Calculated properties

a free-standing (001) film of 6 cation layers cut from antipolar orthorhombic (Pbca) Hf0.5Zr0.5O2, indexed on a 10.0 × 5.2 × 5.1 Å cell, Hf and Zr in alternate planes, bare, doped with 1 Ge for Hf per 53 Å² cell, dopants in the outermost cation layer by LDA on r²SCAN+rVV10 geometries (remark: not checked against measurements) -> solution energy (taking up rutile GeO2 and giving off monoclinic HfO2) -0.122 eV per Ge, change on doping in the vacuum-level step (face near the dopants minus far face) 0.21 eV